DFT results

DFT (r2SCAN) predicts that defect chalcopyrite CdIn$_2$Se$_4$ (No. 82) has a formation energy of -0.74 eV per atom.

r²SCAN+rVV10 predicts that RbRuBr$_3$ (No. 221) has a formation energy of -0.78 eV per atom.

DFT (r2SCAN) predicts that Sr$_3$V$_4$O$_{12}$ (No. 123) has a formation energy of -2.87 eV per atom.

DFT (r2SCAN) gives TiAl$_2$ (No. 227) a formation energy of -0.38 eV per atom.

r²SCAN+rVV10 predicts that Sr2CrReO6 (I4/m) has a formation energy of -2.67 eV per atom.

DFT (r2SCAN) predicts that Na2Hf2As2O (I4/mmm) has a formation energy of -1.39 eV per atom.

r²SCAN+rVV10 gives NiMn$_2$I$_2$ (No. 164) a formation energy of -0.10 eV per atom.

r²SCANh predicts that LiMgN (No. 62) has a formation energy of -0.78 eV per atom.

r²SCAN+U predicts that Ba$_4$MgO$_5$ (No. 87) has a formation energy of -2.68 eV per atom.

DFT (r2SCAN) gives MnFe$_2$N$_3$ (No. 36) a formation energy of -0.22 eV per atom.

HSE06+D3 predicts that GaSe (No. 12) has a formation energy of -0.63 eV per atom. When GaSe (phase not stated) is measured, the formation enthalpy is -35 kcal/mol, or -0.759 eV/atom (298 K, combustion calorimetry).

DFT (PBE) predicts that K$_2$(NH$_3$)H$_2$ (No. 156) has a formation energy of -0.21 eV per atom.